First-principles data

trigonal Ta2TiSi3C6 in P3m1, No. 156
functional: GGA-PBEsol
remark: without LO-TO splitting
highest phonon wavenumber at q = 0 (without LO–TO splitting): 769 cm^-1